1. Pd6SbSc in P4/mmm: r2SCAN resistivity temperature coefficient α at 300 K 0.35 % per K, resistivity ρ at T = 77 K 7.3 μΩ-cm, resistivity of a 8 nm nanowire along the most favorable of the three axes at 300 K 57 μΩ-cm, current-weighted carrier mean free path ℓ (300 K) 7.8 nm, τ_Drude (300 K) 13 fs, electronic contribution to the thermal conductivity at 300 K (Wiedemann–Franz law) 21 W/(m·K)
2. Cu2LiP2Tb in P-3m1: r2SCAN resistivity temperature coefficient α at 300 K 0.37 % per K, resistivity ρ at T = 77 K 5.8 μΩ-cm, resistivity of a 8 nm nanowire along the most favorable of the three axes at 300 K 140 μΩ-cm, current-weighted carrier mean free path ℓ (300 K) 24 nm, τ_Drude (300 K) 34 fs, electronic contribution to the thermal conductivity at 300 K (Wiedemann–Franz law) 20 W/(m·K)
3. AlGeMo6 in Pm-3: r2SCAN resistivity temperature coefficient α at 300 K 0.38 % per K, resistivity ρ at T = 77 K 2.1 μΩ-cm, resistivity of a 8 nm nanowire along the most favorable of the three axes at 300 K 35 μΩ-cm, current-weighted carrier mean free path ℓ (300 K) 5.8 nm, τ_Drude (300 K) 9.8 fs, electronic contribution to the thermal conductivity at 300 K (Wiedemann–Franz law) 38 W/(m·K)
4. PtSiSr in P2_13: r2SCAN resistivity temperature coefficient α at 300 K 0.38 % per K, resistivity ρ at T = 77 K 3.6 μΩ-cm, resistivity of a 8 nm nanowire along the most favorable of the three axes at 300 K 59 μΩ-cm, current-weighted carrier mean free path ℓ (300 K) 18 nm, τ_Drude (300 K) 28 fs, electronic contribution to the thermal conductivity at 300 K (Wiedemann–Franz law) 32 W/(m·K)
5. MoN in P6_3/mmc: r2SCAN resistivity temperature coefficient α at 300 K 0.41 % per K, resistivity ρ at T = 77 K 2.2 μΩ-cm, resistivity of a 8 nm nanowire along the most favorable of the three axes at 300 K 19 μΩ-cm, current-weighted carrier mean free path ℓ (300 K) 4.5 nm, τ_Drude (300 K) 5.6 fs, electronic contribution to the thermal conductivity at 300 K (Wiedemann–Franz law) 39 W/(m·K)
6. BDyNi4 in P6/mmm: r2SCAN resistivity temperature coefficient α at 300 K 0.38 % per K, resistivity ρ at T = 77 K 2.7 μΩ-cm, resistivity of a 8 nm nanowire along the most favorable of the three axes at 300 K 16 μΩ-cm, current-weighted carrier mean free path ℓ (300 K) 9.3 nm, τ_Drude (300 K) 20 fs, electronic contribution to the thermal conductivity at 300 K (Wiedemann–Franz law) 40 W/(m·K)
7. A15 SbV3 in Pm-3n: PBEsol+SOC resistivity temperature coefficient α at 300 K 0.39 % per K, resistivity ρ at T = 77 K 10 μΩ-cm, resistivity of a 8 nm nanowire along the most favorable of the three axes at 300 K 120 μΩ-cm, current-weighted carrier mean free path ℓ (300 K) 3.4 nm, τ_Drude (300 K) 13 fs, electronic contribution to the thermal conductivity at 300 K (Wiedemann–Franz law) 7.7 W/(m·K)
8. Ca2Ni12P7 in P-6: r2SCAN resistivity temperature coefficient α at 300 K 0.38 % per K, resistivity ρ at T = 77 K 14 μΩ-cm, resistivity of a 8 nm nanowire along the most favorable of the three axes at 300 K 58 μΩ-cm, current-weighted carrier mean free path ℓ (300 K) 2.0 nm, τ_Drude (300 K) 8.0 fs, electronic contribution to the thermal conductivity at 300 K (Wiedemann–Franz law) 7.7 W/(m·K)
9. Ga2Ta3 in P4/mbm: r2SCAN resistivity temperature coefficient α at 300 K 0.36 % per K, resistivity ρ at T = 77 K 2.9 μΩ-cm, resistivity of a 8 nm nanowire along the most favorable of the three axes at 300 K 23 μΩ-cm, current-weighted carrier mean free path ℓ (300 K) 11 nm, τ_Drude (300 K) 18 fs, electronic contribution to the thermal conductivity at 300 K (Wiedemann–Franz law) 42 W/(m·K)
10. B6Ca3Rh8 in Fmmm: r2SCAN resistivity temperature coefficient α at 300 K 0.41 % per K, resistivity ρ at T = 77 K 3.0 μΩ-cm, resistivity of a 8 nm nanowire along the most favorable of the three axes at 300 K 44 μΩ-cm, current-weighted carrier mean free path ℓ (300 K) 9.8 nm, τ_Drude (300 K) 17 fs, electronic contribution to the thermal conductivity at 300 K (Wiedemann–Franz law) 29 W/(m·K)
11. Ni3Sn4 in R-3m: r2SCAN resistivity temperature coefficient α at 300 K 0.36 % per K, resistivity ρ at T = 77 K 1.2 μΩ-cm, resistivity of a 8 nm nanowire along the most favorable of the three axes at 300 K 16 μΩ-cm, current-weighted carrier mean free path ℓ (300 K) 17 nm, τ_Drude (300 K) 18 fs, electronic contribution to the thermal conductivity at 300 K (Wiedemann–Franz law) 100 W/(m·K)
12. Ca5YZn6 in Cmmm: r2SCAN resistivity temperature coefficient α at 300 K 0.35 % per K, resistivity ρ at T = 77 K 5.0 μΩ-cm, resistivity of a 8 nm nanowire along the most favorable of the three axes at 300 K 39 μΩ-cm, current-weighted carrier mean free path ℓ (300 K) 5.8 nm, τ_Drude (300 K) 8.6 fs, electronic contribution to the thermal conductivity at 300 K (Wiedemann–Franz law) 29 W/(m·K)